- low-density a-InGaZnO4 (ρ = 4.75 g/cm³), O atom (bonded to 2 In and 1 Ga; 1.91 Å from the defect) at interstitial H (charge -1; as a hydroxyl; nearest metals Zn at 2.4 Å, In at 2.6 Å, In at 2.6 Å, In at 2.9 Å and Zn at 3.2 Å): LAK on r²SCAN geometries (remark: such values missed their lab check; a learned potential made the glass; it may ionize in a larger cell; metals trap two of the electrons, and in HSE06 such forms are almost never as stable as charge +1) ¹⁷O QCC (C_Q) 4.05 MHz
- Sc-site Mn at the [001] symmetric tilt Σ5 (310) boundary in the L1₂ intermetallic Al3Sc, substituting for Sc 2.2 Å from the boundary plane, one solute atom per 1.06 nm²: r²SCAN (remark: not checked against measurements) E_seg vs. substitutional solute in bulk Al3Sc (E_seg < 0: segregation favored) -0.29 eV
- gaseous AsBr3, name: arsenic tribromide: B2GP-PLYP-D3(BJ)//ωB97X-D3(BJ) (remark: not checked against measurements) AIE 9.70 eV, EA_v 0.64 eV, adiabatic electron affinity (EA_a) 1.99 eV, vertical photodetachment energy of the anion 3.78 eV
- HF on the hydroxylated (-111) facet of monoclinic-phase ZrO2 bearing 4.5 bridging OH nm⁻², coverage 0.75 per nm², intact: r²SCAN+rVV10 (remark: not checked against measurements; at best metastable, as a reacted form is lower in r2SCAN+rVV10) energy of adsorption, negative when adsorption is favorable -0.99 eV